DFT results

Formula; Symmetry; System; Method; Remark; Result
α-cristobalite SiO2(101) with 4.9 single silanols per nm²; -; band of the O-H stretch of hydrogen-bonded OH bonded to Si (2 modes per cell) at the reacting site before the step Hf-O-H* + AlMe3 → Hf-O-AlMe2* + CH4 (earlier: HfCl4 binds at O-H and loses Cl as HCl, then H2O replaces the grafted group's Cl with OH, releasing HCl (three times)), 1.6 nm² cell; PBEsol; such values missed their lab check in r2SCAN+rVV10; intensity-weighted harmonic frequency ΣI_iω_i/ΣI_i 3069 cm⁻¹
bare Ir(111); -; "band of the bend of CH bonded to two C and Pt (mixed with the C-C stretch of CH bonded to two C and Pt; the 2nd highest in wavenumber of 4 such; one mode per cell) at the reacting site after the step Pt(MeCp)Me3 → C9H15Pt* + H* (Pt(MeCp)Me3 dissociates at a C-H bond of the ring's methyl), 1.0 nm² cell"; r²SCAN+rVV10; "such values missed their lab check in r2SCAN+rVV10; the product may have lower forms"; ν̃_harm 1079 cm⁻¹
TiN(100), clean surface; -; "band of the Mo-Cl stretch of Cl bonded to Mo and Ti (mixed with the motion of the slab's own bonds; 2 modes per cell) at the reacting site after the step MoO2Cl2 → MoO2Cl* + Cl*, A_cell = 1.2 nm²"; PBEsol; "such values missed their lab check in r2SCAN+rVV10; the product may have lower forms; less sure, as it couples to atoms that were held"; intensity-weighted harmonic frequency ΣI_iω_i/ΣI_i 341 cm⁻¹
zinc blende SiGe; -; complex of oxygen at an interstitial site and oxygen at an interstitial site (O_i–O_i), an ordered alloy, charge 0, Cs symmetry, local vibrational mode: the 2nd highest of 7, mainly a stretch of Si-O; r2SCAN; -; "ν_harm 945 cm⁻¹; ω_harm (64-site cell, 1 k-point) 939 cm⁻¹; harmonic wavenumber ν̃ of the doubly ¹⁸O-labelled defect (both ¹⁶O replaced) 904 cm⁻¹; harmonic frequency with one ²⁸Si atom 1.61 Å from the defect's O replaced by ³⁰Si 937 cm⁻¹"
hydroxylated hexagonal La2O3(0001), with 10.0 OH per nm²; -; band of the symmetric La-O stretch of OH bonded to Hf and two La (one mode per cell) at the reacting site after the step O-H* + O-HfCl3* → (O)2HfCl2* + HCl (earlier: HfCl4 binds at O-H and loses Cl as HCl), 1.2 nm² cell; r²SCAN+rVV10; "such values missed their lab check in r2SCAN+rVV10; one of several forms of this termination; the product may have lower forms; less sure, as it couples to atoms that were held"; "ν̃_harm 308 cm⁻¹; harmonic vibrational frequency upon H-to-D isotopic substitution 295 cm⁻¹"
β-Si3N4(0001) with 6.0 NH2/nm² and 6.0 NH/nm²; -; "band of the C-C stretch of CH3 bonded to C (mixed with the N-C stretch of CH3 bonded to N; one mode per cell) at the reacting site after the step N-Hf(NH2)(NEtMe)2* + NH3 → N-Hf(NH2)2(NEtMe)* + HNEtMe (earlier: Hf(NEtMe)4 binds at N-H and loses NEtMe as HNEtMe, then NH3 replaces the grafted group's NEtMe with NH2, releasing HNEtMe), A_cell = 1.5 nm²"; PBEsol; "such values missed their lab check in r2SCAN+rVV10; the product may have lower forms"; ν̃_harm 1037 cm⁻¹
C; Fd-3m; Ge on C's site next to interstitial C, charge -1, Cs symmetry, local vibrational mode: the 2nd highest of 5 found about its light atoms; PBEsol at r²SCAN's lattice; the defect has a further local mode, which wasn't calculated; ν_harm 1613 cm⁻¹
hydroxylated α-Al2O3(1-102), with 4.1 terminal OH and 4.1 bridging OH per nm²; -; "band of the Si-O stretch of O bonded to Al and Si (mixed with the Al-O stretch of O bonded to Al and Si; one mode per cell) at the reacting site after the step O-H* + SiMe3(NMe2) → O-SiMe3* + HNMe2, 1.2 nm² cell"; rev-vdW-DF2; "such values missed their lab check in r2SCAN+rVV10; the product may have lower forms"; ν̃_harm 932 cm⁻¹
adsorbate-free Ru(0001); -; "band of the wag of H bonded to B and Ru (the higher in wavenumber of 2 such; one mode per cell) at the reacting site after the step BH3 → BH2* + H*, A_cell = 1.0 nm²"; r²SCAN+rVV10; "such values missed their lab check in r2SCAN+rVV10; the product may have lower forms"; "ν̃_harm 624 cm⁻¹; harmonic vibrational frequency upon H-to-D isotopic substitution 471 cm⁻¹"
CuAu-type InGaAs2; -; complex of hydrogen at an interstitial site and the indium vacancy (H_i–V_In), In and Ga in alternate (001) planes (the real alloy is mostly random), charge -2, Cs symmetry, local vibrational mode: the highest of 3, mainly a stretch of As-H; HSE06 at r²SCAN's lattice; -; ω_harm (64-site cell, 1 k-point) 2187 cm⁻¹
cubic gallium monophosphide; -; complex of a silicon-on-gallium substitution and a cadmium-on-gallium substitution (Si_Ga–Cd_Ga), charge 0, Cs symmetry, local vibrational mode: the 2nd highest of 3; r2SCAN; -; "ν_harm 458 cm⁻¹; ω_harm (64-site cell, 1 k-point) 459 cm⁻¹; harmonic LVM frequency ω with ³⁰Si instead of ²⁸Si as the defect Si atom 449 cm⁻¹"
InGaZnO4 (amorphous, surface OH: 6.9 nm⁻²); -; band of the umbrella of CH3 bonded to Ga (2 modes per cell) at the reacting site before the step O-GaMe2* + H2O → O-GaMe(OH)* + CH4 (earlier: GaMe3 binds at O-H and loses Me as CH4), A_cell = 1.2 nm²; r²SCAN+rVV10; "such values missed their lab check in r2SCAN+rVV10; one small patch, and a learned potential made the glass"; "intensity-weighted harmonic frequency ΣI_iω_i/ΣI_i 1213 cm⁻¹; harmonic vibrational frequency upon H-to-D isotopic substitution 945 cm⁻¹"
MgO; Fm-3m; N on O's site next to interstitial H, charge +1, Cs but nearly C3v symmetry, local vibrational mode: the 2nd highest of 3, a bend or wag of H across its bond to N; PBEsol at r²SCAN's lattice; -; ν_harm 1197 cm⁻¹
adsorbate-free Al(111); -; loss peak (mostly the symmetric C-H stretch of CH3 bonded to N) in the infrared difference spectrum (after less before, reacting groups only, field normal to the surface, 20 cm-1 line width) of the step SiMe3* → SiMe2* + Me* (earlier: SiMe3(NMe2) dissociates at its bond to NMe2), A_cell = 1.1 nm²; r²SCAN+rVV10; "such values missed their lab check in r2SCAN+rVV10; the product may have lower forms"; ν̃_harm 2962 cm⁻¹
wurtzite GaN; P63mc; Ge on Ga's site next to Mg on Ga's site, charge 0, C1 symmetry, local vibrational mode: the 2nd highest of 4, in a phonon gap; r2SCAN; its lab check passed, but had no case like this; "ν_harm 378 cm⁻¹; vibrational frequency in the harmonic approximation with magnesium-26 rather than magnesium-24 in the defect center 372 cm⁻¹"
monoclinic zirconium(IV) oxide; P21/c, monoclinic; complex of a silicon-on-zirconium substitution and a lanthanum-on-zirconium substitution (Si_Zr–La_Zr), charge -1, C1 symmetry, local vibrational mode: the highest of 3, mainly a stretch of O-Si; PBEsol at r²SCAN's lattice; its lab check passed, but had no case like this; ν_harm 923 cm⁻¹
2H-WSe2; P63/mmc; N on Se's site next to P on Se's site, 2H polytype, at the measured lattice, charge 0, C1 symmetry, local vibrational mode: the 3rd highest of 7; PBEsol; -; ν_harm 564 cm⁻¹
OH/H-terminated Ge(100)-(2×1) (one of each per dimer, all OH on the same side of the dimer row); -; "band of the N-C stretch of CH3 bonded to N (mixed with the N-C stretch of CH2 bonded to C and N; the higher in wavenumber of 2 such; 3 modes per cell) at the reacting site after the step O-H* + Hf(NEtMe)4 → O-Hf(NEtMe)3* + HNEtMe, A_cell = 1.3 nm²"; rev-vdW-DF2; the product may have lower forms; intensity-weighted harmonic frequency ΣI_iω_i/ΣI_i 1122 cm⁻¹
otherwise H-terminated Si(110); -; "band of the antisymmetric deformation of GeH3 bonded to Si (mixed with the antisymmetric deformation of GeH3 bonded to Ge; 2 modes per cell) at the reacting site after the step Ge2H6(g) → GeH3* + GeH3* (at two bonded surface atoms (bare Si and bare Ge)), A_cell = 1.3 nm²"; r²SCAN+rVV10; the product may have lower forms; "intensity-weighted harmonic frequency ΣI_iω_i/ΣI_i 887 cm⁻¹; harmonic vibrational frequency upon H-to-D isotopic substitution 630 cm⁻¹"
wurtzite zinc monoxide; P63mc, hexagonal; complex of a silicon-on-zinc substitution and a sodium-on-zinc substitution (Si_Zn–Na_Zn), charge +1, C1 symmetry, local vibrational mode: the 3rd highest of 4; PBEsol at r²SCAN's lattice; its lab check passed, but had no case like this; ν_harm 790 cm⁻¹
ferroelectric orthorhombic hafnium(IV) oxide; -; complex of hydrogen at an interstitial site and an yttrium-on-hafnium substitution (H_i–Y_Hf), charge -2, C1 symmetry, local vibrational mode: the highest of 3; r2SCAN; -; "ν_harm 1502 cm⁻¹; ω_harm (96-site cell, 1 k-point) 1504 cm⁻¹; harmonic wavenumber with deuterium substituted for the hydrogen atom of the defect 1075 cm⁻¹"
4H-SiC(0001), with one OH on each top Si atom; -; gain peak (mostly the bend of OH bonded to Hf and Si) in the infrared difference spectrum (after less before, reacting groups only, field normal to the surface, 20 cm-1 line width) of the step O-H* + Hf(NMe2)4 → O-Hf(NMe2)3* + HNMe2, 1.0 nm² cell; r²SCAN+rVV10; "an idealized termination; the product may have lower forms"; ν̃_harm 1144 cm⁻¹
monoclinic gallium sesquioxide; -; complex of hydrogen at an interstitial site and a lithium-on-gallium substitution (H_i–Li_Ga), charge 0, at a 4-fold site of Ga, C1 symmetry, local vibrational mode: the 2nd highest of 2, a bend or wag of H across its bond to O; HSE06 at r²SCAN's lattice; may lie within the host's longitudinal optical band; ν_harm 854 cm⁻¹
hafnium zirconate (HfZrO4); Pc, monoclinic; complex of the oxygen vacancy and a silicon-on-hafnium substitution (V_O–Si_Hf), polar orthorhombic phase, Hf and Zr in alternate (001) planes, charge +2, at a 3-fold site of O, C1 symmetry, local vibrational mode: the 2nd highest of 2; PBEsol at r²SCAN's lattice; "its lab check passed, but had no case like this; may lie within the host's longitudinal optical band"; ν_harm 785 cm⁻¹
adsorbate-free Mo(110); -; band of the B-F stretch of F bonded to B and Mo (one mode per cell) at the reacting site before the step F* + BF2* → BF3 (earlier: BF3 dissociates at its bond to F), A_cell = 1.1 nm²; r²SCAN+rVV10; such values missed their lab check in r2SCAN+rVV10; ν̃_harm 955 cm⁻¹
cubic yttrium sesquioxide; -; complex of hydrogen at an interstitial site and a germanium-on-yttrium substitution (H_i–Ge_Y), charge 0, C1 symmetry, local vibrational mode: the 3rd highest of 3, a bend or wag of H across its bond to O; PBEsol at r²SCAN's lattice; -; ν_harm 704 cm⁻¹
cuprite red copper oxide; -; complex of hydrogen at an interstitial site and a chlorine-on-oxygen substitution (H_i–Cl_O), charge -2, C1 symmetry, local vibrational mode: the 3rd highest of 3; RPBE at r²SCAN's lattice; the structure may be metastable in r2SCAN; ν_harm 902 cm⁻¹
otherwise clean Si0.25Ge0.75(001)-2×1; -; "band of the bend of SiH bonded to two Ge and Si (the higher in wavenumber of 2 such; one mode per cell) at the reacting site before the step Cl* + H* → HCl(g) (at neighbouring atoms of two dimers in one row (Si-Cl and Si-H)), 2.5 nm² cell"; rev-vdW-DF2; -; ν̃_harm 579 cm⁻¹